We ran ωB97M-V//ωB97X-D3(BJ) on the gas-phase abstraction W((CH3)3CN)2(N(CH3)2)2 + CH3 → W((CH3)3CN)2(CH3NCH2)(N(CH3)2) + CH4 (remark: this method missed its lab check on transition metals' reaction enthalpies) and found that its heat of reaction ΔH at 298 K is -64.5 kJ mol⁻¹, its Gibbs free energy change for the reaction at 100 °C and 1 bar is -68.0 kJ mol⁻¹, its Gibbs free energy change for the reaction at 200 °C and 1 bar is -68.8 kJ mol⁻¹, its Gibbs free energy change for the reaction at 300 °C and 1 bar is -69.5 kJ mol⁻¹ and its Gibbs free energy change for the reaction at 400 °C and 1 bar is -70.2 kJ mol⁻¹.
We ran LAK with a full core hole on r²SCAN geometries on an O atom (neighbours Zn at 1.97 Å (which has 4 O), Zn at 2.01 Å (4 O), In at 2.11 Å (5 O), In at 2.22 Å (5 O)) in amorphous In-Zn oxide (In:Zn = 1:5) (defect-free, quenched sample 3, 1 eV broadening, energy scale calibrated to ZnO's measured peak) (remark: not checked against measurements; a learned potential made the glass) and found that its O K-edge absorption cross section at the 1st of 3 peaks is 0.78 Mb, its O K-edge XAS peak cross-section (peak 2 of 3) is 0.81 Mb and its O K-edge absorption cross section at the 3rd of 3 peaks is 0.46 Mb.
When one impact of a neutral 25 eV Ar atom on fluorinated m-HfO₂(1̄11) (18.3 F/nm²) (angle of incidence 55° (normal = 0°), 1.85 Å from F 1.2 Å above the top and 0.91 Å from F 0.9 Å above the top, 0 K, depth below the topmost host atom, negative for positions above it) is calculated with r²SCAN molecular dynamics (remark: the total energy wasn't well conserved; one trajectory, not a mean), the kinetic energy of the projectile at t = 1.2 fs is 25.00 eV, the kinetic energy of the projectile at t = 7.1 fs is 24.99 eV, the kinetic energy of the projectile at t = 13 fs is 24.98 eV, the kinetic energy of the projectile at t = 18.9 fs is 24.96 eV, the kinetic energy of the projectile at t = 24.8 fs is 24.82 eV and the kinetic energy of the projectile at t = 30.8 fs is 24.14 eV.
We ran r²SCAN ΔSCF on r²SCAN+rVV10 geometries on an F atom (bonded to C, and to Ru of the surface) of intact adsorbed CH3F on Ru(0001), with a quarter layer of O in hcp hollows (2×2) (coverage 0.99 per nm²) (remark: not checked against measurements) and found that its F 1s binding energy shift relative to F bonded to C in gas-phase CH₃F (work function of the adsorbate-free surface added) is -1.10 eV, its F 1s BE shift, initial-state part (adsorbate-free surface WF added, reference: F bonded to C in gas-phase CH₃F) is 1.99 eV and its F 1s BE shift due to final-state effects, referenced to F bound to C in CH₃F vapor (WF of the adsorbate-free surface added to the BE) is -3.09 eV.
We ran r²SCAN+rVV10 on an unsupported 6-cation-layer HfO₂ (111) slab cleaved from the monoclinic P21/c phase (clean surfaces, 2 Al substituting for Hf and 1 O vacancy per 49 Å² cell, dopants in the subsurface (second) cation layer) (remark: not checked against measurements) and found that its average change in bond vectors upon doping, cation layer 1 counted from the surface near the dopants is 0.75 Å, its average change in bond vectors upon doping, cation layer 2 counted from the surface near the dopants is 0.52 Å, its average change in bond vectors upon doping, cation layer 3 counted from the surface near the dopants is 0.07 Å, its average change in bond vectors upon doping, cation layer 4 counted from the surface near the dopants is 0.02 Å, its average change in bond vectors upon doping, cation layer 5 counted from the surface near the dopants is 0.01 Å and its average change in bond vectors upon doping, cation layer 6 counted from the surface near the dopants is 0.00 Å.
When a defect pair of a single vacancy and substitutional Ga in diamond-cubic germanium [Fd3̄m, #227] (at the measured lattice, charge -2, spin 1/2, about Cs symmetry, nucleus: Ge with 4 Ge at 2.45 to 2.52 Å, 2.52 Å from the atom with the most spin, mean of 2 alike) is calculated with r²SCAN on HSE06 geometries (remark: probably depends on the cell's size; sensitive to the k-mesh), the site spin magnetisation (Voronoi-cell integration) is 0.059 electrons.
When a freestanding 1.19-nm-thick (0001)-oriented thin film of cobalt (Co) [P6₃/mmc, #194] (6 layers of atoms, upper face decorated with ordered chlorine adatoms (9.6 nm⁻²), J ∥ [11̄00], T = 300 K) is calculated with RPBE on rescaled PBEsol geometries (remark: not checked against measurements; the adsorbed atoms are so close that they probably repel and overlap), the ballistic-limit G/W (chemical potential shift Δμ = -0.2 eV) is 15.4 G₀/nm, the ballistic-limit G/W (chemical potential shift Δμ = -0.1 eV) is 15.7 G₀/nm, the ballistic-limit G/W (chemical potential shift Δμ = +0.1 eV) is 16.3 G₀/nm and the ballistic-limit G/W (chemical potential shift Δμ = +0.2 eV) is 17.2 G₀/nm.
When an O atom (bonded to 3 Ga at 1.83 to 1.95 Å) in amorphous Ga-Zn oxide (Ga:Zn = 5:1) (defect-free, quenched sample 6) is calculated with LAK on r²SCAN geometries (remark: such values missed their lab check; a learned potential made the glass), the ¹⁷O quadrupole coupling C_Q (eQV_zz/h) is 4.97 MHz.
When the ligand transfer F* + In(CH3)3 → CH3* + InF(CH3)2, which hands CH3 to a top Mg atom (originally bonded to 5 F) on MgF2(110) (1.58 nm² cell) is calculated with ωB97M-V//r²SCAN+rVV10 (remark: r2SCAN+rVV10 missed its lab check on barriers; no saddle was found; the ligand ends on another atom), the E(TS) − E(adsorbed state) is 2.91 eV.
When Zn on Al's site next to a vacancy of O in alpha-Al2O3 [R-3c] (charge +2, spin 1/2, about C1 symmetry) is calculated with PBEsol on HSE06 geometries, the total spin population on the Al atoms is 0.00 electrons, the total spin population on the O atoms is 0.87 electrons and the total spin population on the Zn atoms is 0.13 electrons.
We ran r²SCAN with semicore states on a Zn atom (bonded to 4 O at 1.94 to 2.10 Å) in amorphous oxide of In and Zn in the atomic ratio 1:1 (no defects, quench #5) (remark: such values missed their lab check; a learned potential made the glass) and found that its QCC C_Q for Zn-67 is 20.1 MHz.
We ran r²SCAN on r²SCAN+rVV10 geometries on a W atom (in Cl5W; bonded to 5 Cl, and to Co and Si of the surface) of reacted WCl6 (split into Cl5W (on Co and Si) and Cl (on Si)) on clean Si-Co-Si trilayer-terminated CoSi₂(111) (θ = 0.91 nm⁻²) (remark: other products may be lower) and found that its net Bader charge of the tungsten atom in the ground state is 1.81 e, its atoms-in-molecules (AIM) charge on W with the core vacancy present and its charge counted is 1.32 e and its adsorbate Bader electron gain in the core-hole state (overstates charge transfer) is 1.29.
We ran DD-r²SCAN on Al on Zr's site next to Ta on Hf's site in HfZrO4 [Pc] (an ordered alloy, in its lowest form at each charge) (remark: not checked against measurements) and found that its lowest eigenvalue of the elastic dipole tensor in charge state 0 (positive for lattice expansion) is -17.3 eV, its intermediate principal elastic dipole component, charge 0 (sign convention: positive = expansive) is -11.7 eV and its largest eigenvalue of the defect force-dipole tensor at charge 0 (positive when the defect expands the lattice) is -0.3 eV.
We ran ωB97M-V//ωB97X-D3(BJ) on the protolytic elimination of H₂ from SiH₂I₂ + CH₃CH₂OH to form SiHI₂OCH₂CH₃ in the gas phase (remark: this method missed its lab check on activation energies) and found that its H(TS) − H(separated reactants) at 298 K on the singlet (S = 0) surface is 106.6 kJ mol⁻¹.
When W diffusing by the vacancy mechanism in OsAl [Pm3̄m, #221] (Al-site substitutional–vacancy pair, vacancy also on the Al site) is calculated with r2SCAN (remark: not checked against measurements; activation energies built on it missed their lab check), the E_m (3D) is 5.72 eV and the peak energy of the highest impurity–vacancy exchange step, measured from the most strongly bound impurity–vacancy pair is 5.72 eV.
We ran r2SCAN on interstitial Br in iridium monosilicide (IrSi) [Pnma, #62] (minimum-energy configuration, Br_Si plus kicked-out Si, Br coordination 6 Ir + 3 Si, off-lattice host Si) and found that its net Bader charge of bromine is -0.17 e and its bromine atomic volume V from Bader partitioning is 16.9 Å³.
When one Si atom on free-standing graphene with a C6-ring vacancy is calculated with rev-vdW-DF2 on r²SCAN+rVV10 geometries (remark: r2SCAN+rVV10 missed the one such barrier measured; the top is no saddle, but the path's highest minimum; only between two bound sites, not for getting free; leaving the opening costs more; partly strain, at r2SCAN+rVV10's lattice constant), the activation energy for crossing the sheet from the site where it lands is 0.00 eV.
We ran ωB97M-V//r²SCAN+rVV10 on InMe3 adsorbed on GaAs(110), with one OH on each top Ga and one H on each top As (coverage 0.74 per nm², intact) (remark: not checked against measurements; the surface is metastable, as it has a lower form; at best metastable, as a reacted form is lower in r2SCAN+rVV10) and found that its adsorption energy, negative when adsorption is favourable is -1.10 eV.
When a recoiling S atom in WS2 (2H polytype, bonded to 3 W, 150-atom cell at 0 K, at r2SCAN+rVV10's lattice, kicked about 3° off [000-1], 128° from pointing at a bonded neighbour, on a line that passes 0.2 Å from the W atom 4.7 Å ahead) is calculated with r²SCAN molecular dynamics, the maximum PKA displacement at a recoil energy of 6.91 eV is 1.53 Å, the maximum PKA displacement at a recoil energy of 8.29 eV is 1.83 Å, the maximum PKA displacement at a recoil energy of 9.09 eV is 2.37 Å and the maximum PKA displacement at a recoil energy of 9.95 eV is 2.39 Å.
When an O atom (bonded to 4 Zn; 3.73 Å from the defect) at interstitial H (charge +1; as a hydroxyl; nearest metals Zn at 2.4 Å, Zn at 2.4 Å, Zn at 2.5 Å, Zn at 2.5 Å and In at 3.0 Å) in amorphous In-Zn oxide (In:Zn = 1:3) is calculated with HSE06 on r²SCAN geometries (remark: such values missed their lab check; a learned potential made the glass; includes a lasting rearrangement of the glass; the sign means little, as η is near 1), the ¹⁷O quadrupole coupling C_Q (eQV_zz/h) is 2.62 MHz.
We ran PBEsol (partly with r²SCAN force constants) + T-matrix and Boltzmann transport on Gd on Ga's site in beta-Ga2O3 [C2/m] (octahedral Ga site, neutral, 1e20 defects/cm³, averaged over directions) (remark: the same calculation in r2SCAN missed its lab check) and found that its lattice contribution to the thermal conductivity at 200 K is 17.9 W m⁻¹ K⁻¹, its lattice contribution to the thermal conductivity at 400 K is 9.44 W m⁻¹ K⁻¹ and its lattice contribution to the thermal conductivity at 600 K is 6.56 W m⁻¹ K⁻¹.
When a Zn atom (bonded to 4 O; 3.84 Å from the defect) at an O vacancy with one H 2.8 Å away (charge -1; as H on metal; the missing O was bonded to 3 In; the metals nearest to the vacant site are In at 1.4 Å, Zn at 2.0 Å, Zn at 2.4 Å, In at 2.5 Å and Zn at 3.2 Å) in amorphous oxide of In and Zn in the atomic ratio 2:1 is calculated with r2SCAN (remark: such values missed their lab check; a learned potential made the glass; the structure isn't a minimum in HSE06; it may ionize in a larger cell; metals trap two of the electrons, and in HSE06 such forms are almost never as stable as charge +1), the QCC C_Q for Zn-67 is 17.8 MHz and the electric field gradient asymmetry parameter is 0.62.
When Si–O bond cleavage in Si(OH)₃-OSi(OH)₂F (a cluster model of SiO₂) by OH⁻ in aqueous solution (microsolvated by 3 extra waters, 1 mol/L etchant, associative route) is calculated with ωB97M-V/SMD//B3LYP-D4 (remark: this method missed its lab check), the ΔE_elec of the reactant complex vs. separated reactants is -127.8 kJ mol⁻¹, the relative electronic energy of TS1 (Si–O formation and 2 H transfers, separated reactants taken as zero) is -66.9 kJ mol⁻¹, the relative electronic energy of the adduct intermediate (separated reactants set to zero) is -110.0 kJ mol⁻¹, the electronic energy of the second transition state (Si–O bond breaking) with respect to the isolated reactants is -82.2 kJ mol⁻¹ and the electronic energy of the product complex relative to the isolated reactants is -118.0 kJ mol⁻¹.
When an In atom (bonded to 5 O; 3.83 Å from the defect) at interstitial H (charge +1; as a hydroxyl; nearest metals Zn at 2.4 Å, Zn at 2.5 Å, Zn at 2.5 Å, In at 2.6 Å and In at 2.7 Å) in In-Ga-Zn oxide (amorphous, 5:1:3 metal atomic ratio) is calculated with LAK on r²SCAN geometries (remark: such values missed their lab check, which had only other elements; a learned potential made the glass; the structure isn't a minimum in HSE06; includes a lasting rearrangement of the glass; the sign means little, as η is near 1), the ¹¹⁵In quadrupole coupling C_Q (eQV_zz/h) is -267 MHz.
We ran r²SCAN+rVV10 on the band of the O-H stretch of OH bonded to Si (2 modes per cell) at the reacting site after the step Hf-O-H* + HfCl4 → Hf-O-HfCl3* + HCl (earlier: HfCl4 binds at O-H and loses Cl as HCl, then H2O replaces the grafted group's Cl with OH, releasing HCl (three times)) on OH-terminated α-cristobalite SiO₂(101) with 4.9 single Si-OH groups per nm² (in-plane cell area of 1.6 nm²) (remark: such values missed their lab check in r2SCAN+rVV10; the product may have lower forms) and found that its intensity-weighted mean harmonic frequency is 3795 1/cm, its anharmonic vibrational frequency in the Morse approximation is 3606 1/cm and its ω_harm (D in place of H) is 2764 1/cm.
When Ta migration by the vacancy mechanism in NbSi2 [P6222] (on Nb's site, paired with a vacancy of Nb) is calculated with r2SCAN, the Bader charge on Ta at the saddle point is 0.91 e, the magnetic moment of Ta at the transition state is 0 μB, the transition-state relaxation volume is 3.0 Å³, the closest Ta-Si contact in the saddle-point configuration is 2.56 Å and the closest Ta-Nb contact in the saddle-point configuration is 3.24 Å.
We ran HSE06 on r²SCAN geometries on a Zn atom (bonded to 4 O; 3.82 Å from the defect) at interstitial H (charge +1; as a hydroxyl; nearest metals Zn at 2.3 Å, Zn at 2.3 Å, Zn at 2.5 Å, Zn at 2.6 Å and Zn at 2.6 Å) in amorphous oxide of Ga and Zn in the atomic ratio 1:5 (remark: such values missed their lab check; a learned potential made the glass) and found that its QCC C_Q for Zn-67 is 20.6 MHz.
We ran r²SCAN on HSE06 geometries on a defect pair of interstitial Li and Ca at the Ga position in wurtzite gallium nitride (charge +1, spin 1/2, about Cs symmetry, nucleus: N with 4 Ga at 1.92 to 1.95 Å, 2.81 Å from the atom with the most spin, mean of 2 alike) and found that its C_Q(¹⁴N) is 0.28 MHz and its site spin magnetisation (Voronoi-cell integration) is 0.069 electrons.
We ran RPBE ΔSCF on r²SCAN+rVV10 geometries on a surface Pt atom (bonded to 9 Pt, and to N of the adsorbate; 0.2 Å above the adsorbate-free surface's top heavy atom) beside intact adsorbed pyridine on clean Pt(111) (θ = 0.94 nm⁻²) (remark: its lab check passed, but had no case like this) and found that its Pt 4f7/2 core-level binding energy relative to E_F (calibrated against one experimental peak) is 71.14 eV and its platinum 4f7/2 core-electron binding energy shift (ΔCEBE) from the same level in the substrate is 0.08 eV.
When S substituting for As near the interface of Al₂O₃ with As-terminated In₀.₅Ga₀.₅As(001) (4.0 Å into the In₀.₅Ga₀.₅As from its upper (001) interface with Al₂O₃, arsenic-terminated (interface 1)) is calculated with HISS (remark: one site in one model; shallow levels aren't counted), the thermodynamically stable charge state for all Fermi levels in the In₀.₅Ga₀.₅As gap is 1 e.
We ran rev-vdW-DF2 on the dissociation of adsorbed MoO₂I₂ into adsorbed MoO₂I and I on CO-precovered Mo(110) (10.7 CO per nm²) (in-plane cell area 1.12 nm²) (remark: this method missed its lab check on clean surfaces' barriers; the layer rearranges into a higher form than its reference, and a lower one may exist; the barrier may be too high, as the path starts above the reactants' lowest state; the saddle has no imaginary mode on a rigid slab) and found that its E_TS − E_IS, with the adsorbed reactant as initial state is 1.37 eV.
We ran HISS on an O vacancy with added 2 H near the interface of amorphous ZrO2 on amorphous Al2O3 (0.1 Å into the amorphous Al2O3 from interface 1) (remark: one site in one model; a metastable level in HSE06; the glass itself may hold the carrier; the same calculation in HSE06 missed its lab check) and found that its trap energy E_T − E_V for the +2/+1 transition, with respect to the a-ZrO₂ valence band is 4.95 eV.